DFT results

Crystal & Space group & System & Functional & Average nearest-neighbor distance [Å] & Distance between the top and bottom atomic planes of the slab [Å] & Closest atom–atom distance [Å] \\
\hline
ZrPtSi₂ & Cmcm, no. 63 & (0 0 1) slab, thickness t = 5.9 Å & DFT-r2SCAN & 2.460 & 4.101 & 2.338 \\